Q: What does HSE06 on r2SCAN geometries give for a Zn atom (bonded to 4 O; 2.46 Å from the defect) at interstitial H (charge -1; as a hydroxyl; nearest metals Ga at 2.3 Å, Zn at 2.5 Å, Ga at 2.5 Å, Ga at 2.8 Å and Zn at 3.0 Å) in amorphous multicomponent oxide with In, Ga and Zn cations in a mole ratio of 1:1:2 (remark: such values missed their lab check; a learned potential made the glass; metals trap two of the electrons, and in HSE06 such forms are almost never as stable as charge +1; includes a lasting rearrangement of the glass)?
A: The electric quadrupole interaction constant C_Q(⁶⁷Zn) is 9.4 MHz.

Task: estimate the HISS result for a defect pair of a Ge-on-Si substitution and a B-on-Si substitution in quartz (silicon dioxide) (P3221, No. 154) (net spin 1 μB at charge -2 and 0 μB at charge -3, in a metastable form at charge -2) (remark: it has rearranged away from the named sites; one charge is never the lowest (negative U); the pair isn't bound at some charges; an unsure charge correction; such values missed their lab check).
Answer: lattice relaxation energy in charge state -2, starting from the relaxed structure of charge state -3 1.47 eV, Huang–Rhys factor S for relaxation in charge state -2 from the geometry of charge state -3 35, accepting-mode phonon energy ħΩ for charge state -2, along the -2/-3 configuration coordinate 35 meV, lattice relaxation energy in charge state -3, starting from the relaxed structure of charge state -2 1.60 eV, Huang–Rhys factor S for relaxation in charge state -3 from the geometry of charge state -2 37 and accepting-mode phonon energy ħΩ for charge state -3, along the -2/-3 configuration coordinate 37 meV

Q: What does PBE0-D3(BJ)//ωB97X-D3(BJ) give for dissociative electron capture by gaseous VCl3(NiPr2) to give VCl2(NiPr2)⁻ and atomic chlorine (remark: not checked against measurements)?
A: The 0 K thermochemical threshold energy is 1.58 eV.

Task: estimate the r2SCAN+rVV10 result for a single Na atom adsorbed on Pd(100) (remark: this method missed its lab check on metal adatoms; the slab's magnetism may be an artefact).
Answer: adsorption energy referenced to the isolated gas-phase atom (negative if bound) -2.731 eV

Task: estimate the ωB97M-V//ωB97X-D3(BJ) result for the gas-phase dissociation Pd(OH)(hfac)⁺ → Pd(hfac)⁺ + OH (hfac: hexafluoroacetylacetonato) (remark: not checked against measurements).
Answer: D(0 K) 1.82 eV

Q: What does optB88-vdW on rev-vdW-DF2 geometries give for an ordered monolayer of the phosphonic acid C4H11O3P (R-PO(OH)2 → RPO3* + H2, R = butyl) on clean platinum (111) surface (5 molecules per nm², 1 per cell) (remark: this kind of calculation missed its lab check; such changes were mostly too negative; noisy by about 0.05 eV)?
A: The ΔWF upon coating is -1.70 eV.

Task: estimate the RPBE//rev-vdW-DF2 result for Rh(EtCp)(chd) adsorbed on Rh(111) precovered with 7.6 O per nm² (1.57 nm² cell, chd: 1,3-cyclohexadiene) (remark: the same calculation in rev-vdW-DF2 missed its lab check on clean surfaces; the layer rearranges into a lower form than its reference; includes a transfer of charge that depends on the cell, and is probably overstated; the layer has a lower arrangement that the search missed; the search may have missed a lower arrangement of the layer).
Answer: energy of adsorption (negative = exothermic) -0.02 eV

Task: estimate the LDA on r2SCAN+rVV10 geometries result for a shorted capacitor of polar (Pca21) Hf0.5Zr0.5O2 (001) between W(110) electrodes (8 cation planes thick, ordered alloy, bcc W strained to fit the film, abrupt single-domain model, polarization counted from cubic fluorite, with 1/2 O removed and 1/2 N added for each outermost cation at its top interface, polarized toward the top interface) (remark: not checked against measurements).
Answer: out-of-plane electric field in the film (negative when opposite to the polarization) -1.1 MV/cm